Simulation summary

Crystal & Space group & System & Functional & Remark & Result \\
\hline
reaction Ta(N(CH3)2)5* + H* → Ta(N(CH3)2)4* + HN(CH3)2* on Si-terminated TaSi2(10-12) & - & - & r2SCAN+rVV10//rev-vdW-DF2 & this method puts whole depositions too far uphill & reaction energy at infinite separation of the adsorbed species -1.84 eV \\
surface step CH₃CH₂C(O)CHCCHC* + O* → CH₃CHC(O)CHCCHC* + OH* on the (0001) face of ruthenium & - & - & RPBE//rev-vdW-DF2 & the barrier may be too low, as DFT didn't follow the whole path & reaction barrier referenced to the separately adsorbed reactants 1.17 eV \\
dissociative electron ionisation of isolated (SiCl$_{3}$)$_{2}$O (products: SiCl$_{3}$O, SiCl$_{3}$⁺, 2 e⁻) & - & parent molecule: hexachlorodisiloxane & ωB97M-V//ωB97X-D3(BJ) & not checked against measurements & thermodynamic threshold energy at 0 K 13.69 eV \\
a-SiO$_{2}$ with 4.1 F atoms/nm² & - & etch step (*O)SiF3 + CF4(g) → *OCF3 + SiF4(g) (CF4 breaking the last Si-O back bond; once the site has reacted with 1 HF), initial d(Si-F) = 1.56, 1.57, 1.57 Å and d(Si-O) = 1.61 Å at the reacting Si, 1.61 Å bond broken, cell area 1.45 nm² & RPBE//r2SCAN+rVV10 & r2SCAN+rVV10 missed its lab check on barriers; one patch of a glass that a learned potential made; one site of one small amorphous model; the surface is metastable, as it has a lower form & forward barrier from the adsorbed state 3.63 eV; TS energy relative to isolated reactants 3.80 eV; ΔE‡_rev (adsorbed products → TS) 3.45 eV; overall activation energy (maximum energy rise from any state to any later state, desorption included) 3.80 eV \\
non-crystalline InGaZnO$_{4}$ formed by cooling at 3 kelvin per picosecond & - & In atom (bonded to 6 O at 2.07 to 2.30 Å), defect-free, melt-quenched sample 7 & HSE06 on r2SCAN geometries & such values missed their lab check, which had only other elements; a learned potential made the glass & ¹¹⁵In nuclear quadrupole coupling constant (C_Q) -162 MHz \\
reaction Pt(cod)* → Pt* + cod* on Si-terminated PtSi(011) (axes b < a < c) & - & cod: 1,5-cyclooctadiene & harmonic transition-state theory on r2SCAN+rVV10//rev-vdW-DF2 & the same calculation in rev-vdW-DF2 missed its lab check on barriers; the saddle has no imaginary mode on a rigid slab & log10 of the forward rate constant in s⁻¹ at 200 °C -4.9; log10 of the forward rate constant in s⁻¹ at 300 °C -1.8; log10 of the forward rate constant in s⁻¹ at 400 °C 0.3; log10(k$_{rev}$/s⁻¹) at 300 °C, per site at unit coverages 3.0 \\
the gas-phase dissociative ionization e⁻ + TiFCl → TiCl⁺ + F + 2 e⁻ & - & - & ωB97M-V//ωB97X-D3(BJ) & not checked against measurements & thermodynamic threshold energy at 0 K 13.29 eV \\
the 180° domain wall on (11-20) in wurtzite Al0.417In0.583N & - & the armchair inversion boundary, one random arrangement of 240 sites & LDA on r2SCAN+rVV10 geometries & not checked against measurements & γ$_{DW}$ 289 mJ/m²; mean DW migration barrier, planar wall, per step 279 mJ/m² \\
gaseous Hf(OEt)4 & - & name: tetraethoxohafnium & ωB97M-V without VV10//ωB97X-D3(BJ) & - & μ 1.08 D \\
wurtzite GaN & P6$_{3}$mc & point defect Rh$_{Ga}$, lowest-energy structure taken separately for each charge & r²SCAN & not checked against measurements & lowest diagonal component of the elastic dipole tensor in its principal axes, for charge state +1 and a Fermi level at the valence band edge (positive if it swells the crystal) -0.6 eV; middle principal elastic dipole moment at charge +1, Fermi level at VBM (sign convention: positive expands the crystal) 3.8 eV; largest eigenvalue of the defect force-dipole tensor at charge +1, with the Fermi level at the valence band edge (positive when the defect expands the lattice) 10.2 eV \\
diamond cubic Si & Fd-3m & point defect Sc$_{i}$, lowest-energy structure taken separately for each charge & HSE06 & the spin is unsure & (+2/+1) charge transition level above the VBM at -1.5% hydrostatic volume change 0.529 eV; (+2/+1) charge transition level above the VBM at +1.5% hydrostatic volume change 0.573 eV; ε(+2/+1) − E$_{VBM}$ at -2% (001) biaxial strain, lowest-energy orientation 0.391 eV; ε(+2/+1) − E$_{VBM}$ at +2% (001) biaxial strain, lowest-energy orientation 0.429 eV; ε(+2/+1) − E$_{VBM}$ for the lowest-energy orientation under [110] uniaxial stress at -1% strain 0.465 eV; ε(+2/+1) − E$_{VBM}$ for the lowest-energy orientation under [110] uniaxial stress at +1% strain 0.511 eV \\
RuAl & Pm-3m & Al vacancy & RPBE & not checked against measurements; its lowest form is Ru vacancy plus Ru on Al's site; uses lower magnetic states in which it wasn't relaxed & association energy (Ru vacancy and Ru on Al's site, positive means attraction) 0.09 eV \\